First-principles data

According to PBE+D3(BJ), ScB7N8 in No. 8 (remark: doubtful) has a CBM effective mass of 3.45 m_e.

At the PBE level, an isolated sheet of Bi2SeTe2 (in-plane uniaxial ε = +2%, ⊥ shortest lattice translation) shows a CBM effective mass of 0.10 m_e.

According to revPBE, Cs2ZrF6 in No. 164 (remark: doubtful) has a CBM effective mass of 3.94 m_e.

According to PBE, Y2C2N4O in No. 15 (remark: doubtful) has a CBM effective mass of 1.77 m_e.

According to LAK, Ga6AlSb7 in No. 44 (at 3 GPa) has a CBM effective mass of 0.04 m_e.

According to r2SCAN+rVV10, CdSn2ZnO4 in No. 44 (at 3 GPa) has a CBM effective mass of 0.75 m_e.

At the rSCAN level, Na2PdC2 in No. 164 shows a CBM effective mass of 0.23 m_e.

According to LDA, ScInAl2As4 in P3m1 (+1.5% biaxial strain in the (0001) plane, other dimensions held) has a CBM effective mass of 0.86 m_e.